Simulation summary

formula	space group	case	functional	result
monoclinic Ir3Mg2Zn6	C2/m	(001) surface, 9.5 Å film	optB86b-vdW	average DOS within approximately ±0.2 eV of the Fermi level 0.380 states/eV per atom
hexagonal C2InNb4P	P-6m2	-	GGA-PBEsol	average DOS within approximately ±0.2 eV of the Fermi level 0.421 states/eV per atom; Hill-averaged shear modulus GH 115.0 GPa; Young's modulus (Voigt–Reuss–Hill average) 287.9 GPa; second-order elastic constant C11 327.2 GPa; second-order elastic constant C12 87.85 GPa; second-order elastic constant C13 151.3 GPa
orthorhombic Ru5V7	Cmmm	(010) surface, 12.6 Å film	r²SCAN	average DOS within approximately ±0.2 eV of the Fermi level 0.812 states/eV per atom
Mg2Pd4AuBi	R-3m	(11-20) surface, 11.3 Å film	HSE12s	average DOS within approximately ±0.2 eV of the Fermi level 0.333 states/eV per atom